DFT results

compound, space group, case, experiment, functional, computed smallest direct gap [eV]
Cd2HgS2Te, P3m1, "(11-20)-oriented surface, 6.4 Å film", -, PBEsol, 1.264
diamond-cubic germanium, -, "(111)-oriented surface, 13.3 Å film, hydrogen-capped", -, PBEsol, 0.190
titanium(IV) sulfide (TiS2), P63/mmc, "2D form, 1 layer", -, PBE+D3(BJ), 1.060
PtSSe, P21/m, -, -, r2SCAN+D3(BJ), 0.738
Al2CTe, R3m, "(11-20) surface, 7.3 Å film", -, HSE06@PBE, 1.658
Si2N2O, Cmc21, "(010) surface, 8.3 Å film", -, HSE06@PBE, 4.494
SnBiSbTe4, C2/m, "sheet, 2 layers", -, LDA, 0.421
costibite CoSbS, Pmn21, "(100) surface, 3.6 Å film", "bulk CoSbS (pararammelsbergite type, Pbca): band gap 0.5 eV (thermal gap, from data above 600 K, resistivity vs temperature)", PBEsol, 0.272
PtSSe3Sn, Pm, -, -, GLLB-SC, 0.697
wurtzite cadmium(II) telluride, P63mc, "(10-10)-oriented surface, 12.1 Å film", "CdTe (hexagonal, P63mc): optical gap 1.41 eV (SILAR-grown polycrystalline film, 272 nm thick, grain size about 22 nm)", HSE06, 1.968
BCsSe3, P21/c, "(001)-oriented surface, 8.9 Å film", -, PBE0@PBE, 3.482
MgNbO6Ta, P-421m, "(001)-oriented surface, 9.2 Å film", -, PBEsol, 1.832